Simulation summary

At the optB88-vdW//rev-vdW-DF2 level, the reaction Al(EtCp)Cl2* → Al(EtCp)Cl* + Cl* on Al-terminated NiAl(100) (remark: this method puts whole depositions too far uphill; an adsorbate's ring lies on the surface, and has nearly left its metal) shows a reaction energy (each species adsorbed separately) of -0.18 eV. At the r2SCAN molecular dynamics level, the recoil ejection of TiH from the surface of bare TiN(100) + 5.6 H/nm² (outward-normal kick to the whole TiH group incl. shared ligands, 4 Ti-N and 3 H-Ti bonds to the surface, Ti 2.37 Å below the highest atom, 0.71 nm² cell, 0 K) (remark: not checked against measurements; it passes close to another atom) shows a threshold recoil energy of 8.66 eV.